When PbFCl-type BaFI is calculated with PET-MAD-S 1.6 (machine-learned potential), the enthalpy of formation is -3.3 eV per atom.
We ran r2SCAN on tetragonal ClPrS in #129 and found that its enthalpy of formation is -2.6 eV per atom.
We ran r2SCAN on monoclinic vanadium molybdenum boride (VMoB3) in #12 (2 + 2 superlattice) and found that its enthalpy of formation is -0.6 eV per atom.
We ran MACE-MPA-0 (machine-learned potential) on Ba4SbBiO in I4mm and found that its enthalpy of formation is -1.5 eV per atom.